the gas-phase protolysis SnCl2 + CH3C(O)OH → Sn(CH3C(O)O)Cl + HCl by transition-state theory with Eckart tunneling on CCSD(T)//ωB97X-D3(BJ) (remark: the same calculation in ωB97M-V missed its lab check on rates; its basis overbinds saddles with such heavy atoms, so the barrier is probably too low) -> log10 of the high-pressure-limit rate constant (cm³ molecule⁻¹ s⁻¹) at 100 °C -14.4, log10 of the high-pressure-limit rate constant (cm³ molecule⁻¹ s⁻¹) at 200 °C -14.4, log10 of the high-pressure-limit rate constant (cm³ molecule⁻¹ s⁻¹) at 300 °C -14.4, log10 of the high-pressure-limit rate constant (cm³ molecule⁻¹ s⁻¹) at 400 °C -14.4